Within r2SCAN, the (001) Cd4HgO5 surface (I4/m) (slab thickness = 4.7 Å) is found to have an avg. NN distance r_NN of 2.347 Å, a film thickness (nucleus to nucleus) of 2.512 Å and a shortest nearest-neighbor distance of 2.334 Å.

Within PBEsol, a titanium substitutional on lutetium in scheelite lutetium orthovanadate (1/4 substitution) is found to have a net spin magnetisation per cell of 0.990 Bohr magnetons and a largest local magnetic moment (spin contribution) of 0.253 Bohr magnetons.

Within SevenNet-l3i5 (machine-learned potential), NaCu3ZrTeSeS2 (Cm) is found to have a heat of formation of -0.7 eV/atom.

A bromine substitutional on oxygen in Sc9In3O2 (P-3m1) (1/4 substitution) was studied in HSE06, where its energy of substitution equals 5.9 eV.

Within HSE06, a cobalt substitutional on lithium in LiMgH3 (R-3) (1/8 substitution) (remark: doubtful: it includes the strain energy of another functional's geometry) is found to have an energy of substitution of 0.7 eV.

Within r2SCAN+D3(BJ), an iodine substitutional on tellurium (6-fold site) in Bi2Te3-type diindium tritelluride (1/21 substitution) is found to have a mean distance between the dopant and its 6 nearest neighbours of 3.305 Å.

A neutral Sr interstitial in Sr4Zn2AlSi5 (P-6m2) (36-atom cell, from the pure elements) was studied in HSE06 (remark: doubtful: it includes the strain energy of another functional's geometry), where its defect formation energy equals 2.5 eV.

Ru3Ir (Imm2) was studied in PBEsol, where its average volume per atom equals 13 Å³/atom.

MgSnO2 (Pmm2) was studied in SCAN+rVV10, where its calculated smallest valence-to-conduction band gap at the same k-point equals 2.106 eV.

The (100) surface of Cs2HgClBr3 (Immm) (10.9 Å film) was studied in HSE06, where its VBM depth below vacuum equals 5.8 eV.

Within HSE06+D3(BJ), NbMo2S2Se4 (Cm) is found to have a density of electronic states g(E) within roughly 0.2 eV on either side of the Fermi level of 0.300 states/eV per atom.

the (11-20) ScAuSi surface (P-6m2) (slab thickness = 4.2 Å) was studied in HSE06 (remark: doubtful: it includes the strain energy of another functional's geometry), where its E_surf equals 1.6 J/m².